Computed values

Nb₁₀Ge₇ [P-31m], anion: Ge
functional: r²SCAN
hydrolysis energy (forming GeH₄): -0.70 eV per H₂O